Calculated properties

the gas-phase dissociative ionization e⁻ + ZrF4(NHMe2) → ZrF4⁺ + HNMe2 + 2 e⁻ by ωB97M-V//ωB97X-D3(BJ) (remark: not checked against measurements) => thermodynamic threshold energy at 0 K 14.95 eV
Al surface vacancy on Al/Sc-terminated L1_2-Al3Sc(100), lowest-energy termination, no surface reconstruction by r2SCAN meta-GGA (remark: this method missed its lab check on pure metals' adatoms; uses lower magnetic states in which it wasn't relaxed) => migration energy E_m 2.69 eV, E_f + E_m, stoichiometric, 300 °C 3.80 eV
SiMe3(NMe2) adsorbed on amorphous SiO2 with 4.1 Si-CH3 per nm², not dissociated, surface concentration 0.69E14 cm-2 by r2SCAN+rVV10 (remark: one small patch, and a learned potential made the glass) => slab deformation energy 0.02 eV, distortion energy of the adsorbate, E_dist,ads 0.01 eV, interaction energy of the deformed adsorbate and surface -0.64 eV, ΔE_c,nl on adsorption (nonlocal dispersion term) -0.44 eV
the gas-phase reaction InCl2(NEtMe) → InHCl2 + MeN=CHMe by transition-state theory on r2SCAN-D4//PBE0-D3(BJ) (remark: not checked against measurements) => common logarithm of the unimolecular rate coefficient in the high-pressure limit (s⁻¹), 200 °C -2.1, common logarithm of the unimolecular rate coefficient in the high-pressure limit (s⁻¹), 300 °C 0.6, common logarithm of the unimolecular rate coefficient in the high-pressure limit (s⁻¹), 400 °C 2.6
gas-phase dissociation SiMe2(OiPr) → SiMe2 + OiPr by B2GP-PLYP-D3(BJ)//ωB97X-D3(BJ) (remark: not checked against measurements) => bond dissociation energy at 0 K 3.92 eV
second transition state in the aqueous cleavage of the Si-N bond of Si(NH2)2F-NH2 (a cluster model of silicon nitride) by water, 3 further explicit waters, in pure water, associative path; at this point: 3 H transfers by B3LYP-D4/C-PCM => r(Si–N_leaving) 1.780 Å, magnitude of the unstable-mode frequency 635 cm-1
nitrided SiO2/4H-SiC (polar faces), mean line of the regular O atoms inside the amorphous SiO2 in a stack by HSE06 ΔSCF (remark: one small model of the interface) => E_B(O 1s) relative to E_VBM(4H-SiC), calibrated to one measured peak 530.86 eV
180° domain wall on (21-30) in wurtzite-type AlN containing a N vacancy, IDB*-type domain wall, kink period 2½ cells, stepping by propagation of existing kinks, biaxially strained +2% normal to the polar direction, charge +1, one defect for every 82 Å² of wall by r2SCAN on r2SCAN+rVV10 geometries (remark: not checked against measurements) => pristine-wall migration barrier for the same area of wall 0.843 eV
*SiH2I2 → *SiH2I + *I on C54-TiSi2(111) (Si-terminated) by harmonic transition-state theory on RPBE//rev-vdW-DF2 (remark: it probably has a faster way to split) => base-10 logarithm of the per-site reverse rate constant in s⁻¹ at 300 °C and unit coverages 3.1, log10 of the reactive uptake coefficient per gas-surface collision at T = 300 °C -9.5
Al(CH3CH(CH2)CH3)2* + TiCl4* → Al(CH3CH(CH2)CH3)2Cl* + TiCl3* on the Al-terminated γ-TiAl(110) surface by harmonic transition-state theory on optB88-vdW//rev-vdW-DF2 (remark: the same calculation in rev-vdW-DF2 missed its lab check on barriers; the program warned about an electronic state) => base-10 logarithm of the per-site reverse rate constant in s⁻¹ at 300 °C and unit coverages 11.6
clean (0001) face of Al2O3 in the alpha phase, C atom (in C4H10Ga; bonded to 2 H, C and Ga) of reacted GaEt3 (split into C4H10Ga (on Al and O) and C2H5 (on Al)), at a coverage of 0.73/nm² by r2SCAN+rVV10 (remark: other products may be lower) => r(C-H) 1.09 Å, C–C bond length 1.53 Å, r(C-Ga) 1.97 Å, vertical distance above the highest heavy atom of the adsorbate-free surface 2.8 Å
amorphous In-Zn-O with In:Zn = 1:5, O atom (bonded to 3 In and 1 Zn; 2.77 Å from the defect) at an O vacancy (charge +2; the missing O was bonded to 3 In and 2 Zn; nearest metals In at 2.5 Å, In at 2.5 Å, Zn at 2.5 Å, In at 2.6 Å and Zn at 2.7 Å) by HSE06 on r2SCAN geometries (remark: such values missed their lab check; a learned potential made the glass) => ¹⁷O C_Q 4.78 MHz
O-doped asymmetric Σ75 (3 -4 0)/(2 -11 10) grain boundary (52.2°) in CsCl-type RuAl, lowest-energy configuration found, 3.0 solute atoms/nm² by LAK + Landauer transport (remark: the same calculation in r2SCAN missed its lab check on pure metals' clean boundaries) => solute-induced increase in specific grain boundary resistance 0.285 fΩ m², specific resistance 1.70 fΩ m², ⟨R⟩ for electrons impinging from the (3 -4 0) grain 69.6 %, ⟨R⟩ for electrons impinging from the (2 -11 10) grain 69.8 %, area-normalized Landauer conductance 0.4107 ×10¹⁵ S/m²
the reaction PF* → F* + P* on Ru(0001) by optB88-vdW//rev-vdW-DF2 (remark: not checked against measurements) => ΔE_rxn (species adsorbed separately) -0.01 eV
an O dangling bond (backed by one Si) near the interface of SiO2 on Si(001) under 1.5% biaxial tension, 5.4 Å into the amorphous SiO2 from interface 1, Fermi level at the VBM of Si, against H2 molecules by HISS (remark: one site in one model; not checked against measurements) => E_f from the H-passivated site, q = 0 3.15 eV, E_f from the H-passivated site, q = -1 3.24 eV
Sb-doped polar orthorhombic Hf0.5Zr0.5O2 (Pca2₁) with Sb on 12.5% of cation sites and charge-compensating vacancies on 3.12% of O sites, mechanically free, single SQS configuration Hf14Zr14Sb4O62, uniform polarization flip, spacer layers turn polar and polar layers turn into spacers by r2SCAN meta-GGA (remark: not checked against measurements) => ΔE_sw (switching barrier) 45.4 meV per formula unit, energy difference between the reversed and initial states at fixed dopant positions 35.8 meV per formula unit, P_s = ΔP/2 along the c axis 36.6 μC cm⁻²
diamond-structure Si (Fd-3m) in which B replaces 1.85% of the atoms (N_B = 9.2×10²⁰ cm⁻³), neutral dopants arranged periodically, fixed undoped r2SCAN cell, without spin-orbit interaction by TASK on r2SCAN geometries (remark: not checked against measurements) => p/N_A 1
clean (110) facet of W, reaction [C2H5O]* + Hf(NEtMe)4 → NEtMe* + [C2H5O]Hf(NEtMe)3 (Hf(NEtMe)4 = tetrakis(ethylmethylamido)hafnium) at a full inhibitor layer of ethanol (bound by EtOH → C2H5O* + ½ H2; 6.7 per nm²), less one molecule per cell,, surface cell area 1.48 nm², p = 10 Pa by transition-state theory on r2SCAN+rVV10 (remark: not checked against measurements; an inhibitor lifts off the surface, over an unknown barrier; from a constrained structure, not a true saddle; the final products' energy is unknown; the reference layer relaxed to a lower form; with estimated vibrations) => log10 of the site-normalised net rate (s⁻¹) at 150 °C, parallel reactions not considered -35.9, log10 of the site-normalised net rate (s⁻¹) at 250 °C, parallel reactions not considered -30.4, log10 of the site-normalised net rate (s⁻¹) at 350 °C, parallel reactions not considered -26.7
NO on Mo(321), surface cell area 1.11 nm² by optB88-vdW//rev-vdW-DF2 (remark: the surface itself rearranges) => average E_ads at 11.7 adsorbates/nm², negative for exothermic adsorption -3.26 eV
a-In–Ga–Zn–O with cation ratio In:Ga:Zn = 2:1:1, O atom (bonded to 3 In and 1 Zn; 2.73 Å from the defect) at interstitial H (charge -1; as H on metal; nearest metals In at 1.7 Å, Zn at 2.3 Å, Ga at 3.0 Å, In at 3.4 Å and In at 3.4 Å) by r2SCAN meta-GGA (remark: such values missed their lab check; a learned potential made the glass; usually not the lowest form at this charge) => ¹⁷O C_Q 3.23 MHz, electric field gradient asymmetry parameter 0.56
tmeda adsorbed on Co(0001), tmeda: tetramethylethylenediamine by r2SCAN+rVV10//rev-vdW-DF2 (remark: the same calculation in rev-vdW-DF2 missed its lab check on binding energies) => Gibbs free energy change on adsorption (harmonic) at 200 °C and 10 Pa -0.29 eV, Gibbs free energy change on adsorption (harmonic) at 300 °C and 10 Pa 0.01 eV, Gibbs free energy change on adsorption (harmonic) at 400 °C and 10 Pa 0.31 eV
one Zr atom on free-standing graphene with a six-atom hole (one ring) by RPBE on r2SCAN+rVV10 geometries (remark: the same calculation in r2SCAN+rVV10 missed its lab check) => −ΔE_ads at the most stable site, relative to the free atom 10.35 eV, lowest-energy-site energy with respect to an adatom on the pristine monolayer -8.96 eV
bare TiN(100), thiophene adsorbed, 1.16 nm² cell, gas at 10 Pa by transition-state theory on r2SCAN+rVV10 (remark: not checked against measurements) => log10(equilibrium coverage) of the molecularly adsorbed species at 250 °C, as a fraction of sites and with reactions neglected -1.8
intermediate in the aqueous cleavage of the Si-C bond of Si(OSiH3)3-CH3 (a cluster model of a low-k organosilicate) by HF2⁻, 3 further explicit waters, etchant at 1 mol/L, associative path; at this point: adduct by ωB97M-V/SMD//B3LYP-D4 => Wiberg bond index of the Si–C bond to the leaving group 0.80, IAO-derived charge of the silicon center 1.79 e, IAO partial charge of the leaving carbon atom -0.91 e, bond order (Wiberg) of the new Si–F linkage 0.44
4H-SiC, complex formed by fluorine substituting for carbon and phosphorus substituting for silicon, 4H polytype, charge +1, spin 1/2, on the hexagonal site of Si and the quasi-cubic site of C, about C1 symmetry, nucleus: C with 1 P at 1.87 Å and 3 Si at 1.88 to 1.91 Å, 4.88 Å from the atom with the most spin by HSE06 hybrid DFT => ¹³C hyperfine tensor eigenvalue with the smallest absolute value 28.2 MHz, ¹³C hyperfine tensor eigenvalue with the second-largest absolute value 28.5 MHz, largest-magnitude principal value of the ¹³C hyperfine tensor 35.3 MHz, core-polarization contribution to the ¹³C isotropic hyperfine coupling constant -1.84 MHz
substitutional Ga at the W site 3.1 Å below the Si-terminated (112) surface of tetragonal WSi2 by BEEF-vdW on rescaled rev-vdW-DF2 geometries (remark: the same calculation in rev-vdW-DF2 missed its lab check on pure metals) => reaction energy of Ga-for-W substitution by GaH3 gas, with 3/2 H2(g) and solid W as by-products 1.49 eV, segregation energy E_seg with respect to the same type of site at a depth of 5.1 Å (negative if this site is favoured) -0.44 eV
Mn at the Σ5 (210)[001] symmetric tilt grain boundary in fcc Cu, substituting for Cu, 1.17 solute atoms per nm² by DFT (PBEsol) => moment on the Mn solute atom 3.79 Bohr magnetons
Ru self-diffusion along the coincidence interface of Ru(0001) with N-terminated wurtzite AlN(000-1), matched at 4:3 surface cells, rotated by 30°, AlN strained by 0.5% and 0.5% by RPBE (remark: the same calculation in r2SCAN missed its lab check; an idealized interface) => E_f(V_Ru) 0.88 eV, formation energy of the Ru self-interstitial atom (SIA) 4.99 eV
MoS2 nanosheet one layer thick, carrying 2.9 H adatoms per square nanometre, 1.40 nm² surface cell by HSE06//r2SCAN+rVV10 => vacuum level shift relative to the unmodified surface, referenced to the electrostatic potential deep in the slab -0.13 eV
c-Si, complex formed by tellurium on a lattice site and chlorine at an interstitial site, charge +1, atom: Cl with 1 Si at 2.07 Å and 1 Te at 2.73 Å, part of the defect by r2SCAN ΔSCF (remark: such values missed their lab check, which had only other elements; one k-point can split like atoms by about 0.3 eV) => Cl 2p XPS chemical shift vs. interstitial Cl (q = +1) -1.18 eV, initial-state Cl 2p binding-energy shift with respect to the Cl interstitial with charge +1 -1.24 eV, final-state component of the Cl 2p CLS (vs. Cl_i with q = +1) 0.06 eV
gas-phase reaction GeH3(NHMe) → GeH3 + NHMe by ωB97M-V//PBE0-D3(BJ) (remark: not checked against measurements) => bond dissociation enthalpy at 298 K 316.2 kJ/mol, ΔG_rxn at 298 K and 1 bar 269 kJ/mol, ΔG_rxn at 500 K and 1 bar 236 kJ/mol, ΔG_rxn at 700 K and 1 bar 204 kJ/mol
gas-phase reaction Si(NMe2)(OMe)3 → Si(OMe)3 + NMe2 by PBE0-D3(BJ) (remark: not checked against measurements) => bond dissociation enthalpy at 298 K 405.9 kJ/mol, ΔS_rxn at 298 K and 1 bar 194 J/(mol K)